First-principles data

Q: What does Boltzmann equation in r²SCAN give for stannite Cu2ZnGeSe4?
A: The Wigner coherence term as a fraction of the total lattice thermal conductivity at 300 K (r2SCAN, Boltzmann transport) is 1.91 % and the mean fractional phonon linewidth at T = 300 K from r²SCAN Boltzmann transport calculations is 2.29 %.

Q: What does HSE06, on the structure from r²SCAN+U+rVV10 give for Cu(BF4)F (space group #2)?
A: The high-frequency dielectric constant ε_∞ is 2.01.

Q: What does r²SCAN give for the (2 0 1) surface of Rb3KBi4O12 (space group #123)?
A: The surface energy is 0.8 J/m^2.

Q: What does r²SCAN give for Ta5W4B2 (space group Pmmn)?
A: The total magnetic moment per atom is 0.0 μB/atom.

Task: estimate the r²SCAN result for Y3ONS2 (space group #12).
Answer: G 52 GPa and elastic modulus (E) 131 GPa

Task: estimate the r²SCAN+rVV10 result for AlVO2(OH)2 (space group #12).
Answer: G 58 GPa and elastic modulus (E) 151 GPa

Task: estimate the r²SCAN+rVV10 result for KInThCl6 (space group #190).
Answer: total magnetic moment per atom 0.0 μB/atom

Q: What does r²SCAN give for LiNb3O8 (space group #14)?
A: The enthalpy of formation is -2.9 eV/atom.

Task: estimate the Boltzmann equation in r²SCAN+rVV10, with Al's mass set to 69.7 result for CdAl2SiN4 (space group #31) (temperature: 300, mass of: Al, mass: 69.7).
Answer: off-diagonal share of the phonon thermal conductivity at 300 K from r2SCAN Boltzmann transport with one atomic species assigned a different mass 0.25 %, four-phonon scattering fraction for heat-carrying modes at 300 K from the Boltzmann transport equation with r2SCAN and an altered atomic mass for one element 2.8 %, Λ_50 at 300 K (phonon BTE, r2SCAN, mass of one element changed) 652.8 nm, lattice thermal conductivity along the a axis at 300 K from the Boltzmann transport equation in r2SCAN with the atomic mass of one element changed 51.44 W m-1 K-1, b-axis lattice thermal conductivity at 300 K (BTE, r2SCAN) with the atomic mass of one element changed 41.59 W m-1 K-1 and lattice thermal conductivity along the c axis at 300 K (BTE, r2SCAN, one element's mass modified) 50.55 W m-1 K-1

Q: What does r²SCAN give for Cu6Cd3Sb4Se12 (space group #146) (temperature: 300)?
A: The lattice thermal conductivity along [001] at 300 K obtained by solving the BTE with r2SCAN force constants is 1.79 W m-1 K-1.

Task: estimate the r²SCAN result for ZnSc8Hf6N15 (space group #160).
Answer: calculated density 8.19 g cm⁻³, energy relative to competing phases 32 meV/atom, cohesive energy 6.79 eV/atom and electronic density of states at the Fermi level N(E_F) 0.18 per eV per atom

Q: What does r²SCAN give for ScHfNb2N4 (space group #164)?
A: The computed electronic band gap is 0.0 eV.